GGA-PBEsol run on Ge2SiC (space group R3m), (11-20) surface, 8.8 Å film finished: electronic density of states near the Fermi level (within about 0.2 eV) = 0.301 states/eV per atom
GGA-PBEsol run on Mg2ZnCd3O6 (space group Cm) finished: volume per atom = 14 Å³ per atom
r2SCAN meta-GGA run on Cu₃In₂AlO₆ (space group C2/m), V(In)× defect, 36-atom cell finished: net magnetic moment of the simulation cell (spin only) = 3 μB, maximum atom-resolved spin moment = 0.292 μB
DFT-LDA run on Ti₂Sn₃S₅Se₅ (space group P3m1), Sb(Sn) defect (site 3 of 3), 11.1% Sb finished: calculated energy gap between occupied and unoccupied states = 0.000 eV